hexagonal molybdenum phosphide, +1.2% (0001) biaxial strain by DFT (PBE) => DOS near E_F (about ±0.2 eV) 0.438 states/eV per atom, ⟨v_F⟩ 5.661 10⁵ m/s, E_strain 4.562 meV atom⁻¹, half-trace of the in-plane stress tensor (compression negative) 4.302 GPa